r2SCAN+rVV10 gives GeSe (100) grown on CdSnAs₂ (110) a work of separation per unit area of 0.377 J/m^2, a minimum interfacial distance of 2.67 Å and a potential step due to the interface dipole of -0.114 eV.

r2SCAN+rVV10 predicts that Fm-3m Cu(110) on Fm-3m PbF2(110), fit 3 has a minimum interfacial distance of 2.04 Å and a potential step due to the interface dipole of 1.00 eV.

r2SCAN+rVV10 predicts that Im-3m Ta(110) on Pnma Cs2S(001) has a minimum interfacial distance of 2.49 Å and a potential step due to the interface dipole of 3.96 eV.

r2SCAN+rVV10 with HSE06 band edges gives Ba₂SnO₄ (001) grown on BaZrO₃ (100) a VBM of Ba₂SnO₄ relative to BaZrO₃ of -0.0341 eV and a CBM of Ba₂SnO₄ relative to BaZrO₃ of -0.292 eV.

r2SCAN+rVV10 gives PbS (100) grown on CaSe (100), fit 2 a work of separation per unit area of 0.421 J/m^2, a minimum interfacial distance of 3.06 Å and a potential step due to the interface dipole of 0.144 eV.

r2SCAN+rVV10 predicts that ZrB₁₂ (100) grown on AlP (110) has a minimum interfacial distance of 1.95 Å and a potential step due to the interface dipole of 0.000597 eV.

HSE06 with r2SCAN's spin-orbit shift predicts that a vertical PbO/MoO₃ heterostructure of monolayers (remark: unreliable, as it has next to no gap) has a calculated bandgap of MoO₃ of 3.04 eV and a calculated bandgap of PbO of 3.56 eV.

r2SCAN+rVV10 with HSE06 band edges predicts that a vertical SnSe₂/antimonene heterostructure of monolayers (remark: unreliable, as it has next to no gap; this method failed a lab check: barrier for holes) has a VBM of antimonene relative to SnSe₂ of 1.11 eV.

r2SCAN+rVV10 gives W (110) deposited on ZrO₂ (1̄11) (baddeleyite structure) an interlayer distance at the interface of 1.54 Å.

r2SCAN+rVV10 gives RbLuO₂ (0001) grown on GaAs (100) a work of separation per unit area of 0.325 J/m^2, a minimum interfacial distance of 3.63 Å and a potential step due to the interface dipole of -2.46 eV.

r2SCAN predicts that PtTl on top of Al₂O₃ (remark: a learned potential made the glass; this method failed a lab check: effective work function on HfO₂) has a Φm,eff of 4.22 eV.

r2SCAN+rVV10 gives R-3m Sb(0001) on R3m Sb2TeSe2(0001) a minimum interfacial distance of 3.78 Å and a potential step due to the interface dipole of -0.116 eV.